Computed values

We ran DFT-PBEsol on a V(Cu) (q = 0) center (next to 4 Al and 4 Cu) in D03 AlCu3 (32-atom cell) and found that its electronic density of states near the Fermi level (within about 0.4 eV) is 0.289 states/eV per atom.

We ran PW91 on the (001) surface of rock-salt HfN [Fm-3m] (4.5 Å film) (remark: doubtful: it includes the strain energy of another functional's geometry) and found that its surface energy is 1.48 J m⁻².

When the (100) face of ordered MgSe0.4Te0.6 [C2/m, no. 12] (4.6 Å film) is calculated with PBE0@PBE, the calculated energy band gap is 2.95 eV.

When ordered Mg0.25Zn0.75GeTe3 [Pm, no. 6] is calculated with hybrid DFT (HSE06) (remark: doubtful: it includes the strain energy of another functional's geometry), the energy of mixing ΔE_mix (reference states: MgGeTe3 and ZnGeTe3, both in space group Pm) is 1.107 meV atom⁻¹.

We ran PET-OMAD-S (machine-learned potential) on intermetallic Ag2Cu2Al [I4mm, no. 107] and found that its lowest optical phonon frequency at Γ (imaginary shown as negative) is 97.73 1/cm.

We ran DFT-PBEsol on a (100) slab of O5PTa (about 10 Å thick (on the ordered crystal's own axes), with Se for the outermost O) and found that its nearest-neighbor distance averaged over all atoms is 1.700 Å, its thickness between the outermost atoms is 10.42 Å and its distance from a substituted site to the nearest host atom in the film is 2.074 Å.

When Cd6S3Te2Se [P31m] is calculated with Stillinger-Weber (force field), the aggregate shear-wave velocity V_S is 2.324 km s⁻¹ and the θ_D^el is 253.0 K.

When tetragonal cesium perrhenate [I4_1/amd, no. 141] is calculated with DFT-PBEsol, the average volume per atom is 21.2 Å³/atom.